* trigonal Sc₂TeO₆ (P321, no. 150): r2SCAN+rVV10 shear modulus 73 GPa, Young's modulus 192 GPa
* orthorhombic Y₃Sb₂Te (Immm, no. 71): r2SCAN+rVV10 shear modulus 41 GPa, Young's modulus 102 GPa
* cubic K₂Pb₂O₃ (I2₁3, no. 199): r2SCAN+rVV10 shear modulus 17 GPa, Young's modulus 43 GPa
* cubic La₃YO (Pm3̄m, no. 221): r2SCAN+rVV10 shear modulus 30 GPa, Young's modulus 76 GPa
* cubic Pr₃Ni₆Si₂ (Im3̄m, no. 229): r2SCAN shear modulus 57 GPa, Young's modulus 146 GPa
* KAg (R-3m): r2SCAN shear modulus 3 GPa, Young's modulus 9 GPa
* cubic Ti₃ZnN (Pm3̄m, no. 221): r2SCAN shear modulus 100 GPa, Young's modulus 251 GPa
* orthorhombic NiB (Cmcm, no. 63): r2SCAN shear modulus 121 GPa, Young's modulus 318 GPa
* sudburyite (PdSb) (P63/mmc): r2SCAN+rVV10 shear modulus 35 GPa, Young's modulus 95 GPa
* cubic Cd₃BeSe₄ (P4̄3m, no. 215): r2SCAN shear modulus 21 GPa, Young's modulus 56 GPa
* monoclinic NaGaGeS₄ (P2₁/c, no. 14): r2SCAN+rVV10 shear modulus 7 GPa, Young's modulus 18 GPa
* rhombohedral Cr₈SnMo₇F₄₈ (R3̄, no. 148): r2SCAN+U shear modulus 30 GPa, Young's modulus 67 GPa
* double perovskite Ba₂NiOsO₆: r2SCAN shear modulus 65 GPa, Young's modulus 169 GPa
* orthorhombic TiW (Cmmm, no. 65): r2SCAN shear modulus 55 GPa, Young's modulus 151 GPa
* orthorhombic Sr₃Cu₂Ge₃ (Pnma, no. 62): r2SCAN shear modulus 30 GPa, Young's modulus 74 GPa
* orthorhombic LiLaAl (Imma, no. 74): r2SCAN shear modulus 25 GPa, Young's modulus 61 GPa